First-principles data

Q: What does r2SCAN-D4//ωB97X-D3(BJ) give for the gas-phase dissociation SiH2F(NsBu2) → SiH2(NsBu2) + F (remark: not checked against measurements)?
A: The bond dissociation energy at 0 K is 6.49 eV.

Task: estimate the CCSD(T)//ωB97X-D3(BJ) result for the gas-phase dissociation Ir(allyl)(CO) → Ir(CO) + allyl (remark: not checked against measurements).
Answer: bond dissociation energy at 0 K 3.02 eV

Q: What does CCSD(T)//ωB97X-D3(BJ) give for the gas-phase dissociation MeSO3H → SO2(OH) + CH3 (parent molecule: methanesulfonic acid) (remark: not checked against measurements)?
A: The bond dissociation energy at 0 K is 3.32 eV.

Task: estimate the r2SCAN-D4//ωB97X-D3(BJ) result for the gas-phase dissociation TaF3 → TaF2 + F (remark: not checked against measurements; a ground state's spin is unsure).
Answer: bond dissociation energy at 0 K 6.47 eV

Q: What does CCSD(T)//ωB97X-D3(BJ) give for MoO2Cl(OH)(g) dissociating to MoO2Cl(g) and OH(g) (remark: not checked against measurements; some of this molecule's thresholds have a large triples correction)?
A: The bond dissociation energy at 0 K is 4.59 eV.

Q: What does r2SCAN-D4//ωB97X-D3(BJ) give for the vapor-phase elimination of atomic I from SbH2I to give SbH2 (remark: not checked against measurements)?
A: The bond dissociation energy at 0 K is 2.09 eV.

Q: What does CCSD(T)//ωB97X-D3(BJ) give for the gas-phase fragmentation of Si(NCO) into atomic silicon and NCO (remark: not checked against measurements)?
A: The bond dissociation energy at 0 K is 4.63 eV.

Q: What does ωB97M-V//ωB97X-D3(BJ) give for the vapor-phase elimination of atomic H from NiPr2 to give (CH3)2CHNC(CH3)2 (parent molecule: diisopropylaminyl radical) (remark: not checked against measurements)?
A: The bond dissociation energy at 0 K is 1.20 eV.

Q: What does ωB97M-V//ωB97X-D3(BJ) give for the vapor-phase elimination of atomic Cl from TiHCl2 to give TiHCl (remark: not checked against measurements)?
A: The bond dissociation energy at 0 K is 4.58 eV.

Q: What does CCSD(T)//ωB97X-D3(BJ) give for the vapor-phase elimination of atomic F from GeF4 to give GeF3 (remark: not checked against measurements)?
A: The bond dissociation energy at 0 K is 5.43 eV.

Task: estimate the CCSD(T)//ωB97X-D3(BJ) result for the gas-phase dissociation TeEt2 → TeEt + C2H5 (remark: not checked against measurements).
Answer: bond dissociation energy at 0 K 2.15 eV

Task: estimate the PBE0-D3(BJ)//ωB97X-D3(BJ) result for Ga(O2CH)3(g) dissociating to Ga(O2CH)2(g) and O2CH(g) (remark: not checked against measurements).
Answer: bond dissociation energy at 0 K 4.36 eV

Q: What does B2GP-PLYP-D3(BJ)//ωB97X-D3(BJ) give for the gas-phase dissociation Ir(C5Me5)(cod) → Ir(cod) + C5Me5 (cod: 1,5-cyclooctadiene) (remark: not checked against measurements)?
A: The bond dissociation energy at 0 K is 5.46 eV.

Task: estimate the B2GP-PLYP-D3(BJ)//ωB97X-D3(BJ) result for the gas-phase dissociation Pd(PMe3) → Pd + PMe3 (remark: not checked against measurements).
Answer: bond dissociation energy at 0 K 2.23 eV

Task: estimate the r2SCAN-D4//ωB97X-D3(BJ) result for the gas-phase dissociation BBr3(NCMe) → BBr3 + MeCN (NCMe: acetonitrile) (remark: not checked against measurements).
Answer: bond dissociation energy at 0 K 0.49 eV

Task: estimate the r2SCAN-D4//ωB97X-D3(BJ) result for the gas-phase dissociation Et2S2 → CH3CH2SSCH2CH2 + H (parent molecule: diethyl disulfide) (remark: not checked against measurements).
Answer: bond dissociation energy at 0 K 4.01 eV

Task: estimate the CCSD(T)//ωB97X-D3(BJ) result for the gas-phase dissociation Me2SO → CH3SO + CH3 (parent molecule: dimethyl sulfoxide) (remark: not checked against measurements).
Answer: bond dissociation energy at 0 K 2.25 eV

Q: What does r2SCAN-D4//ωB97X-D3(BJ) give for the gas-phase dissociation GaMe2(NHMe) → GaMe2 + NHMe (remark: not checked against measurements)?
A: The bond dissociation energy at 0 K is 3.44 eV.

Task: estimate the r2SCAN-D4//ωB97X-D3(BJ) result for the gas-phase dissociation Ru(cod) → Ru + cod (cod: 1,5-cyclooctadiene) (remark: not checked against measurements; an atom's spin-orbit lowering may be too small).
Answer: bond dissociation energy at 0 K 3.29 eV

Task: estimate the r2SCAN-D4//ωB97X-D3(BJ) result for the gas-phase dissociation NMe → N + CH3 (remark: not checked against measurements).
Answer: bond dissociation energy at 0 K 3.14 eV

Task: estimate the CCSD(T)//ωB97X-D3(BJ) result for the vapor-phase elimination of atomic Cl from SFCl to give SF (remark: not checked against measurements).
Answer: bond dissociation energy at 0 K 2.73 eV

Q: What does PBE0-D3(BJ)//ωB97X-D3(BJ) give for the gas-phase dissociation cod → C8H11 (SMILES [CH]1/C=C\CC/C=C\C1) + H (parent molecule: 1,5-cyclooctadiene) (remark: not checked against measurements)?
A: The bond dissociation energy at 0 K is 3.41 eV.

Q: What does B2GP-PLYP-D3(BJ)//ωB97X-D3(BJ) give for the vapor-phase elimination of atomic S from HfS2 to give HfS (remark: not checked against measurements)?
A: The bond dissociation energy at 0 K is 4.59 eV.

Q: What does ωB97M-V//ωB97X-D3(BJ) give for the vapor-phase elimination of atomic O from LaOCl to give LaCl (remark: not checked against measurements; a ground state's spin is unsure; spin-contaminated)?
A: The bond dissociation energy at 0 K is 7.61 eV.

Q: What does PBE0-D3(BJ)//ωB97X-D3(BJ) give for the gas-phase dissociation SiFBr2I → SiFBr2 + I (remark: not checked against measurements)?
A: The bond dissociation energy at 0 K is 3.07 eV.

Q: What does B2GP-PLYP-D3(BJ)//ωB97X-D3(BJ) give for the gas-phase dissociation La(OMe)2 → La(OMe) + OCH3 (remark: not checked against measurements)?
A: The bond dissociation energy at 0 K is 4.65 eV.

Task: estimate the r2SCAN-D4//ωB97X-D3(BJ) result for the gas-phase dissociation InEt(hmds) → In(hmds) + C2H5 (hmds: bis(trimethylsilyl)amido) (remark: not checked against measurements).
Answer: bond dissociation energy at 0 K 0.49 eV

Q: What does B2GP-PLYP-D3(BJ)//ωB97X-D3(BJ) give for the gas-phase dissociation GaMe2(iBu) → GaMe2 + iBu (remark: not checked against measurements)?
A: The bond dissociation energy at 0 K is 3.09 eV.

Task: estimate the r2SCAN-D4//ωB97X-D3(BJ) result for the gas-phase dissociation MoCl3(NMe2) → MoCl2(NMe2) + Cl (remark: not checked against measurements).
Answer: bond dissociation energy at 0 K 3.62 eV

Task: estimate the ωB97M-V//ωB97X-D3(BJ) result for the gas-phase dissociation Pd(O2CH) → Pd + O2CH (remark: not checked against measurements).
Answer: bond dissociation energy at 0 K 2.89 eV

Task: estimate the ωB97M-V//ωB97X-D3(BJ) result for the gas-phase dissociation SrCp2 → SrCp + Cp (remark: not checked against measurements).
Answer: bond dissociation energy at 0 K 3.90 eV

Task: estimate the B2GP-PLYP-D3(BJ)//ωB97X-D3(BJ) result for the gas-phase dissociation SnH2(OMe) → SnH(OMe) + H (remark: not checked against measurements).
Answer: bond dissociation energy at 0 K 1.36 eV